Q: What does r2SCAN with HSE06 band edges give for interstitial Cr in FeSi-type RuSi in P213 (with the pure elements as reservoirs) (remark: an unsure finite-size correction; a lower state may be missing; not checked against measurements)?
A: The formation energy with Fermi level in mid gap is 5.35 eV and the most stable charge with Fermi level in mid gap is 2 e.

Q: What does DFT-HSE06 give for a calcium substitutional on zirconium in orthorhombic lead zirconium oxide (with the pure elements as reservoirs) (remark: a hybrid suits this metal reservoir poorly; not checked against measurements)?
A: The formation energy with Fermi level in mid gap is 3.35 eV, the most stable charge with Fermi level in mid gap is -2 e, the formation energy with Fermi level at valence band top (charge 0) is 5.85 eV and the formation energy with Fermi level at valence band top (charge -2) is 7.23 eV.

Q: What does r2SCAN+rVV10 with HSE06 band edges give for Ge on S's site in 2H-MoS2 in P63/mmc (with the pure elements as reservoirs) (remark: not checked against measurements)?
A: The formation energy with Fermi level in mid gap is 3.03 eV and the most stable charge with Fermi level in mid gap is -1 e.

Q: What does DFT-HSE06 give for Na on Ga's site in ZnInGaO4 in R3m (with the pure elements as reservoirs) (remark: not checked against measurements)?
A: The formation energy with Fermi level in mid gap is 4.69 eV, the most stable charge with Fermi level in mid gap is -2 e, the formation energy with Fermi level at valence band top (charge 0) is 5.86 eV, the formation energy with Fermi level at valence band top (charge -1) is 6.33 eV and the formation energy with Fermi level at valence band top (charge -2) is 7.74 eV.

Task: estimate the r2SCAN+rVV10 with HSE06 band edges result for the carbon interstitial in orthorhombic As1 Ge1 Se1 in Pnna (with the pure elements as reservoirs) (remark: a lower state may be missing; not checked against measurements).
Answer: formation energy with Fermi level in mid gap 3.27 eV and most stable charge with Fermi level in mid gap 0.00 e

Q: What does rev-vdW-DF2 with HSE06 band edges give for a carbon substitutional on yttrium in yttrium aluminum garnet (Y3Al5O12) (with the pure elements as reservoirs) (remark: not checked against measurements)?
A: The formation energy with Fermi level in mid gap is 11.67 eV and the most stable charge with Fermi level in mid gap is 1 e.

Task: estimate the r2SCAN+rVV10 with HSE06 band edges result for Te on P's site in zinc-blende InP in F-43m (with the pure elements as reservoirs) (remark: not checked against measurements).
Answer: formation energy with Fermi level in mid gap -0.05 eV and most stable charge with Fermi level in mid gap 1 e

Q: What does DFT-HSE06 give for the ruthenium interstitial in wurtzite cadmium(II) sulfide (with the pure elements as reservoirs) (remark: a lower state may be missing; a hybrid suits this metal reservoir poorly; not checked against measurements)?
A: The formation energy with Fermi level in mid gap is 2.55 eV, the most stable charge with Fermi level in mid gap is 2 e, the formation energy with Fermi level at valence band top (charge +3) is 0.27 eV, the formation energy with Fermi level at valence band top (charge +2) is 0.33 eV, the formation energy with Fermi level at valence band top (charge +1) is 1.56 eV and the formation energy with Fermi level at valence band top (charge 0) is 3.49 eV.

Task: estimate the DFT-HSE06 result for an iron substitutional on boron in zinc-blende boron monoarsenide (with the pure elements as reservoirs) (remark: a hybrid suits this metal reservoir poorly; not checked against measurements).
Answer: formation energy with Fermi level in mid gap 2.77 eV, most stable charge with Fermi level in mid gap -1 e, formation energy with Fermi level at valence band top (charge +1) 2.54 eV, formation energy with Fermi level at valence band top (charge 0) 2.80 eV and formation energy with Fermi level at valence band top (charge -1) 3.68 eV

Task: estimate the DFT-HSE06 result for a boron substitutional on oxygen in cubic strontium titanium oxide in Pm-3m (with the pure elements as reservoirs) (remark: an unsure finite-size correction; not checked against measurements).
Answer: formation energy with Fermi level in mid gap -1.61 eV, most stable charge with Fermi level in mid gap 5 e and formation energy with Fermi level at valence band top (charge +5) -9.94 eV

Task: estimate the r2SCAN with HSE06 band edges result for Y on Ti's site in tetragonal BaTiO3 in P4mm (with the pure elements as reservoirs) (remark: the perfect host is probably unstable at 0 K; not checked against measurements).
Answer: formation energy with Fermi level in mid gap 0.95 eV and most stable charge with Fermi level in mid gap -1 e

Q: What does rev-vdW-DF2 with HSE06 band edges give for Fe on Ga's site in zinc-blende GaSb in F-43m (with the pure elements as reservoirs) (remark: an unsure finite-size correction; not checked against measurements)?
A: The formation energy with Fermi level in mid gap is 1.70 eV and the most stable charge with Fermi level in mid gap is -1 e.

Q: What does rev-vdW-DF2 with HSE06 band edges give for Mg on Al's site in YAl3N4 in Cm (an ordered alloy, on the 2a site with 4 N neighbours at a mean 1.95 Å, with the pure elements as reservoirs) (remark: not checked against measurements)?
A: The formation energy with Fermi level in mid gap is 1.43 eV and the most stable charge with Fermi level in mid gap is -1 e.

Task: estimate the r2SCAN+rVV10 with HSE06 band edges result for a hafnium substitutional on arsenic in monoclinic arsenic(III) selenide (on the 4e site with 3 Se neighbours at a mean 2.42 Å, with the pure elements as reservoirs) (remark: not checked against measurements).
Answer: formation energy with Fermi level in mid gap -2.20 eV and most stable charge with Fermi level in mid gap 1 e

Task: estimate the rev-vdW-DF2 with HSE06 band edges result for an arsenic substitutional on silicon in 4H-carborundum in P63mc (on the 2a site with 4 C neighbours at a mean 1.88 Å, with the pure elements as reservoirs) (remark: not checked against measurements).
Answer: formation energy with Fermi level in mid gap 2.38 eV and most stable charge with Fermi level in mid gap 1 e

Task: estimate the r2SCAN with HSE06 band edges result for a sodium substitutional on hafnium in monoclinic hafnium zirconate (HfZrO4) in P21 (an ordered alloy, with the pure elements as reservoirs) (remark: not checked against measurements).
Answer: formation energy with Fermi level in mid gap 7.06 eV and most stable charge with Fermi level in mid gap -3 e

Q: What does DFT-HSE06 give for a magnesium substitutional on zirconium in tetragonal zirconium(IV) silicate (ZrSiO4) in I41/amd (with the pure elements as reservoirs) (remark: a hybrid suits this metal reservoir poorly; not checked against measurements)?
A: The formation energy with Fermi level in mid gap is 4.87 eV, the most stable charge with Fermi level in mid gap is -2 e, the formation energy with Fermi level at valence band top (charge 0) is 8.97 eV and the formation energy with Fermi level at valence band top (charge -2) is 11.32 eV.

Task: estimate the DFT-HSE06 result for the palladium interstitial in sinoite (disilicon dinitride oxide) (with the pure elements as reservoirs) (remark: a lower state may be missing; a hybrid suits this metal reservoir poorly; not checked against measurements).
Answer: formation energy with Fermi level in mid gap 2.59 eV, most stable charge with Fermi level in mid gap 0.00 e, formation energy with Fermi level at valence band top (charge +2) -0.38 eV, formation energy with Fermi level at valence band top (charge +1) 0.09 eV, formation energy with Fermi level at valence band top (charge 0) 2.59 eV and formation energy with Fermi level at valence band top (charge -2) 13.24 eV

Task: estimate the r2SCAN+rVV10 with HSE06 band edges result for a hydrogen substitutional on sulfur in 1T-hafnium(IV) sulfide in P-3m1 (with the pure elements as reservoirs) (remark: not checked against measurements).
Answer: formation energy with Fermi level in mid gap 2.23 eV and most stable charge with Fermi level in mid gap 1 e

Q: What does DFT-HSE06 give for a scandium substitutional on tungsten in 2H-tungsten(IV) selenide (with the pure elements as reservoirs) (remark: a hybrid suits this metal reservoir poorly; not checked against measurements)?
A: The formation energy with Fermi level in mid gap is -0.83 eV, the most stable charge with Fermi level in mid gap is -1 e, the formation energy with Fermi level at valence band top (charge 0) is -0.48 eV, the formation energy with Fermi level at valence band top (charge -1) is -0.07 eV, the formation energy with Fermi level at valence band top (charge -2) is 0.79 eV and the formation energy with Fermi level at valence band top (charge -3) is 2.29 eV.

Q: What does DFT-HSE06 give for a silver substitutional on germanium in α-germanium(II) telluride (with the pure elements as reservoirs) (remark: not checked against measurements)?
A: The formation energy with Fermi level in mid gap is -0.44 eV, the most stable charge with Fermi level in mid gap is -1 e and the formation energy with Fermi level at valence band top (charge -1) is -0.07 eV.

Q: What does rev-vdW-DF2 with HSE06 band edges give for the silver interstitial in β-trisilicon tetranitride (with the pure elements as reservoirs) (remark: a lower state may be missing; not checked against measurements)?
A: The formation energy with Fermi level in mid gap is 3.03 eV and the most stable charge with Fermi level in mid gap is 1 e.

Task: estimate the rev-vdW-DF2 with HSE06 band edges result for a hafnium substitutional on tungsten in monoclinic tungstic oxide (WO3) in P21/c (with the pure elements as reservoirs) (remark: not checked against measurements).
Answer: formation energy with Fermi level in mid gap -0.26 eV and most stable charge with Fermi level in mid gap -2 e

Task: estimate the r2SCAN with HSE06 band edges result for interstitial B in wurtzite AlN in P63mc (with the pure elements as reservoirs) (remark: a lower state may be missing; not checked against measurements).
Answer: formation energy with Fermi level in mid gap 5.27 eV and most stable charge with Fermi level in mid gap 1 e